DFT-r2SCAN predicts that rhombohedral Ag2BiNbO6 in R3 has a shear modulus of elasticity of 16 GPa and an E-modulus of 45 GPa.
DFT-r2SCAN gives monoclinic K3PtO4 in C2/m a first-stage gravimetric O2 release capacity of 2.1 %.
r²SCAN+rVV10 gives Ca8MgCd3As4Te6 in Pm a magnetic moment per atom of 0.00 μB/atom.
a hydrogen-like model (on r²SCAN's band mass) gives Cl on S's site in LiHoS2 in R-3m (remark: a hydrogen-like estimate; 4f levels left out) a deepest defect level from the nearest band edge (HSE06) of 0.02 eV and a dopant donor ionisation energy from the conduction-band edge calculated with HSE06 of 0.02 eV.
DFT-HSE06 gives Mg3WN4 in P63mc a calculated band-gap energy of 4.73 eV.
r²SCANh gives orthorhombic Pt31GeS32 in Imm2 a calculated Eg (with SOC) of 0.96 eV and a decomposition energy (negative if stable) of 17 meV atom⁻¹.
DFT-r2SCAN predicts that cubic RbMgBO3 in P213 has a ρ_calc of 3.37 g/cc, a decomposition energy (negative if stable) of 2 meV atom⁻¹ and a cohesive energy (E_coh) of 5.47 eV/atom.
DFT-r2SCAN predicts that a cubic NaBaSnTaO6(211) slab in F-43m has a surface energy γ of 1.52 J/m2.